Computed values

hydroxylated α-cristobalite SiO2(101) (single silanols, 4.9 OH/nm²), band of the Si-O stretch of O bonded to Hf and Si (mixed with the Hf-O stretch of O bonded to Hf and Si; one mode per cell) at the reacting site before the step O-HfCl3* + H2O → O-HfCl2(OH)* + HCl (earlier: HfCl4 binds at O-H and loses Cl as HCl), 1.6 nm² cell; PBEsol (remark: such values missed their lab check in r2SCAN+rVV10); harmonic wavenumber: 1008 1/cm
alpha-Al2O3 [R-3c], Y on Al's site next to interstitial H, charge +1, C1 symmetry, local vibrational mode: the highest of 3, mainly a stretch of O-H; HSE06 at r2SCAN's lattice (remark: rough, as the stretch pulls hard on its neighbours); harmonic wavenumber: 3336 1/cm
β-trisilicon tetranitride, Mg on the Si site complexed with P on the Si site (Mg_Si–P_Si), charge -1, C1 symmetry, local vibrational mode: the 3rd highest of 4 found about its light atoms, in a phonon gap; r2SCAN (remark: its lab check passed, but had no case like this; further local modes may be missing); harmonic wavenumber: 823 1/cm
SiC(11-20) (4H polytype, otherwise H-capped), band of the Si-H stretch of SiH bonded to three C (mixed with the Si-H stretch of SiH3 bonded to C; the lower in wavenumber of 2 such; 2 modes per cell) at the reacting site after the step SiH4(g) → SiH3* + H* (at two bonded surface atoms (bare Si and bare C)), 1.1 nm² cell; rev-vdW-DF2 (remark: the product may have lower forms); intensity-weighted band center in the harmonic approximation: 2092 1/cm
otherwise H-covered Si(001)-2×1, gain peak (mostly the Si-H stretch of SiH bonded to Ge and two Si) in the infrared difference spectrum (after less before, reacting groups only, field normal to the surface, 20 cm-1 line width) of the step SiH4(g) → SiH3* + H* (at the two atoms of one dimer (bare Si and bare Ge)), 2.4 nm² cell; r2SCAN+rVV10 (remark: the product may have lower forms); harmonic wavenumber: 2154 1/cm
gaseous FNO⁺, doublet, in loosely held pieces, cation of: nitrosyl fluoride; ωB97X-D3(BJ); harmonic frequency ω_1 (of 3 modes, lowest first): 110 1/cm; harmonic frequency ω_2 (of 3 modes, lowest first): 155 1/cm; harmonic frequency ω_3 (of 3 modes, lowest first): 2515 1/cm
hydroxylated monoclinic HfO2(-111), with 2.3 terminal OH and 2.3 bridging OH per nm², band of the antisymmetric Hf-O stretch of O bonded to three Hf (mixed with the skeletal bend at Hf bonded to Cl and six O; one mode per cell) at the reacting site before the step O-HfCl3* + H2O → O-HfCl2(OH)* + HCl (earlier: HfCl4 binds at O-H and loses Cl as HCl), 1.3 nm² cell; PBEsol (remark: such values missed their lab check in r2SCAN+rVV10); harmonic wavenumber: 654 1/cm
zinc-blende SiGe, F interstitial defect complexed with a H interstitial defect (F_i–H_i), an ordered alloy, charge 0, C3v symmetry, local vibrational mode: the 3rd highest of 5, a bend or wag of H across its bonds to Ge and Si, 2-fold degenerate; HSE06 at r2SCAN's lattice; harmonic frequency calculated in the 64-atom host supercell with one k-point: 465 1/cm
beta-gallia, Be on the Ga site complexed with a H interstitial defect (Be_Ga–H_i), charge 0, at a 4-fold site of Ga, Cs symmetry, local vibrational mode: the highest of 3, mainly a stretch of O-H; PBEsol at r2SCAN's lattice; harmonic wavenumber: 3494 1/cm
gaseous B(CO)⁻, triplet, anion of: carbonylboron; ωB97X-D3(BJ); harmonic frequency ω_1 (of 4 modes, lowest first): 359 1/cm; harmonic frequency ω_2 (of 4 modes, lowest first): 361 1/cm; harmonic frequency ω_3 (of 4 modes, lowest first): 992 1/cm; harmonic frequency ω_4 (of 4 modes, lowest first): 1886 1/cm
gaseous SnF2I⁺, singlet, cation of: difluoroiodotin; ωB97X-D3(BJ); harmonic frequency ω_1 (of 6 modes, lowest first): 88 1/cm; harmonic frequency ω_2 (of 6 modes, lowest first): 124 1/cm; harmonic frequency ω_3 (of 6 modes, lowest first): 170 1/cm; harmonic frequency ω_4 (of 6 modes, lowest first): 261 1/cm; harmonic frequency ω_5 (of 6 modes, lowest first): 719 1/cm; harmonic frequency ω_6 (of 6 modes, lowest first): 727 1/cm
AlN(10-10), with one NH2 on each top Al and one H on each top N, gain peak (mostly the scissor of NH2 bonded to Al) in the infrared difference spectrum (after less before, reacting groups only, field normal to the surface, 20 cm-1 line width) of the step N-H* + HfCl4 → N-HfCl3* + HCl, 0.9 nm² cell; r2SCAN+rVV10 (remark: noisy force constants; the product may have lower forms); harmonic wavenumber: 1592 1/cm
diamond-cubic germanium, B at a substitutional site complexed with a H interstitial defect (B_Ge–H_i), at the measured lattice, charge 0, C3v symmetry, local vibrational mode: the highest of 4, mainly a stretch of B-H; r2SCAN (remark: rough, as the stretch pulls hard on its neighbours); harmonic wavenumber: 1890 1/cm; harmonic frequency calculated in the 64-atom host supercell with one k-point: 1892 1/cm; harmonic wavenumber with deuterium substituted for the hydrogen atom of the defect: 1359 1/cm; harmonic vibrational frequency with the defect's ¹¹B replaced by ¹⁰B: 1893 1/cm
OH/H2O-terminated GaN(0001) (3:1 ratio, all surface Ga atoms capped), band of the O-H stretch of hydrogen-bonded OH2 bonded to Ga (the 5th highest in wavenumber of 5 such; one mode per cell), 1.0 nm² cell; r2SCAN+rVV10 (remark: the slab has an unscreened polarization field); harmonic wavenumber: 2663 1/cm; harmonic vibrational frequency upon H-to-D isotopic substitution: 1950 1/cm